First-principles data

V3FeGaSe8 in R3m, neutral V vacancy, 26-atom cell by DFT-HSE06 (remark: doubtful: the cells may differ in a second way, such as a distortion that only some of them made, so their differences needn't come from the stated change) -> total magnetic moment per cell 11 μ_B, max. atomic spin moment m_s 3.144 μ_B
Al2BP2As in I-4m2, Ge substituting for B, 1 in 5 by PBEsol+D3 (remark: doubtful) -> total magnetic moment per cell 0.170 μ_B, max. atomic spin moment m_s 0.016 μ_B
KNa2NiO2 in I4/mmm, neutral K vacancy, 30-atom cell by DFT-r2SCAN -> total magnetic moment per cell 6 μ_B, max. atomic spin moment m_s 1.027 μ_B
Cu2O in Pn-3m, Sb substituting for Cu, 1 in 16 by DFT (LDA) (remark: doubtful) -> total magnetic moment per cell 0.006 μ_B
PrPd2Si2 in I4/mmm, Li substituting for Pd, 25% Li by PBEsol+SOC (remark: not the ground state) -> total magnetic moment per cell 3.865 μ_B, max. atomic spin moment m_s 1.807 μ_B, largest orbital moment magnitude on any atom 1.592 μ_B
CdZn3Sn2O8 in R-3m, neutral Sn vacancy, 28-atom cell by DFT-HSE06 -> total magnetic moment per cell 4 μ_B, max. atomic spin moment m_s 0.835 μ_B
Ga2Te5 in I4/m, Mo substituting for Te (4-fold site), 1 in 20 by DFT-PBEsol -> total magnetic moment per cell 4 μ_B, max. atomic spin moment m_s 2.982 μ_B
cubic AgCaH6Rh in F-43m, #216, neutral vacancy on the hydrogen sublattice (V_H), 72-atom cell by HLE17 -> total magnetic moment per cell 0.996 μ_B, max. atomic spin moment m_s 0.346 μ_B
rhombohedral O6Sc2TiV in R3, #146, neutral vacancy on the scandium sublattice (v_Sc) (site 2 of 2), 40-atom cell by AM05 (remark: not the ground state) -> total magnetic moment per cell 9 μ_B, max. atomic spin moment m_s 1.860 μ_B
beta-MgMoO4 in C2/m, Si substituting for Mg (site 2 of 2), 1 in 4 by DFT-r2SCAN -> total magnetic moment per cell 0.000 μ_B, max. atomic spin moment m_s 0.420 μ_B
2H-Se2W in P6_3/mmc, #194, lithium substitutional on tungsten (Li_W), 1 in 18 by HSE06+D3(BJ) (remark: doubtful) -> total magnetic moment per cell 1 μ_B
Dion–Jacobson Ba2CsNb3O10, neutral vacancy on the barium sublattice (V_Ba), 32-atom cell by DFT-PBEsol (remark: doubtful: the moment doesn't fit the electron count, so bands are partly filled on this k-mesh) -> total magnetic moment per cell 1.746 μ_B, max. atomic spin moment m_s 0.212 μ_B